First-principles data

CrTi2NbN4 (space group I-4m2); DFT (r2SCAN); magnetic moment per atom 0.37 μB per atom
CaMgCo2Si2 (space group P-3m1), at 9 GPa; DFT (PBEsol); magnetic moment per atom 0.03 μB per atom
MnInF6 (space group R-3m); optB88-vdW; magnetic moment per atom 0.29 μB per atom
L12 FePd3 (space group Pm-3m), spins alternating (111) planes; r²SCAN+SOC; magnetic moment per atom 0.00 μB per atom [experimental value: FePd3 (Cu3Au type, Pm-3m): saturation moment per atom = 1.1 μB (polycrystal, atomically ordered, extrapolated to 0 K, magnetisation)]
triclinic ordered VS1.5Te0.25Se0.25 (space group P1, triclinic); HSE06+D3(BJ); magnetic moment per atom 0.33 μB per atom
tetragonal Mn5Sc4W (space group P4/mmm, tetragonal); rev-vdW-DF2+SOC; magnetic moment per atom 0.51 μB per atom
rhombohedral AlMnO6Sc2 (space group R3, rhombohedral); DFT (PBEsol); magnetic moment per atom 0.40 μB per atom
monoclinic FeNiPd2 (space group P2/m, monoclinic), at 8 GPa; WC; magnetic moment per atom 1.09 μB per atom
tetragonal CMn2Si2Zr2 (space group I4/mmm, tetragonal); DFT (LDA); magnetic moment per atom 0.21 μB per atom
tetragonal AlNi8 (space group I4/mmm, tetragonal); SCAN+rVV10; magnetic moment per atom 0.46 μB per atom
orthorhombic FeGaIn (space group Pmmm, orthorhombic), in the FeGaAl lattice; DFT (r2SCAN); magnetic moment per atom 0.53 μB per atom
BaCo2Si (space group Pmmn); WC; magnetic moment per atom 0.59 μB per atom